DFT results

Pca2₁ HfO2 with 12.5% La on cation sites, compensated by vacancies on 3.12% of O sites, (001) layer strained biaxially by +2%, random alloy modelled by a single Hf28La4O62 SQS, no domain walls, long axis as 1 and polarization direction as 3, fluorite taken as the nonpolar reference by DFT (LDA) (remark: not checked against measurements; the polar phase is strongly distorted) → C11 265 GPa, C22 344 GPa, C33 349 GPa, C23 122 GPa, C13 101 GPa, C12 95 GPa
polar orthorhombic (Pca21) ZrO2 with Tb on 18.8% of the cation sites and compensating vacancies on 4.69% of the O sites, stress-free, one quasi-random Zr26Tb6O61 cell, single domain, axis 1 the long one and 3 along the polarization as counted from fluorite by r2SCAN+rVV10 (remark: not checked against measurements; the polar phase is strongly distorted; a more distorted form of the stress-free polar phase is lower) → C11 308 GPa, C22 374 GPa, C33 368 GPa, C23 132 GPa, C13 101 GPa, C12 130 GPa
Pca2₁ ZrO2 with 6.25% Ca on cation sites, compensated by vacancies on 3.12% of O sites, (111) layer strained biaxially by 0%, random alloy modelled by a single Zr30Ca2O62 SQS, no domain walls, long axis as 1 and polarization direction as 3, fluorite taken as the nonpolar reference by DFT (PBEsol) (remark: not checked against measurements; the polar phase is strongly distorted) → C11 318 GPa, C22 392 GPa, C33 385 GPa, C23 130 GPa, C13 105 GPa, C12 126 GPa
Pca21 Hf0.5Zr0.5O2 with S replacing 1.56% of the anions, zero external stress, one Hf16Zr16O63S SQS supercell, one domain, index 1 for the long axis and 3 for the polar axis, pointing along P relative to fluorite by DFT (r2SCAN) (remark: not checked against measurements) → C11 363 GPa, C22 387 GPa, C33 376 GPa, C23 126 GPa, C13 103 GPa, C12 142 GPa
Pca2₁ Hf0.5Zr0.5O2 with 6.25% Na on cation sites, compensated by vacancies on 4.69% of O sites, zero external stress, one Hf15Zr15Na2O61 SQS supercell, one domain, index 1 for the long axis and 3 for the polar axis, pointing along P relative to fluorite by DFT (PBEsol) (remark: not checked against measurements) → C11 294 GPa, C22 349 GPa, C33 362 GPa, C23 123 GPa, C13 105 GPa, C12 132 GPa
polar orthorhombic HfO2 (space group Pca2_1) with 6.25% of the cations replaced by Y and 3.12% by W, zero external stress, one Hf29Y2WO64 SQS supercell, one domain, index 1 for the long axis and 3 for the polar axis, pointing along P relative to fluorite by hybrid DFT (HSE06) (remark: not checked against measurements) → C11 346 GPa, C22 403 GPa, C33 399 GPa, C23 128 GPa, C13 99 GPa, C12 130 GPa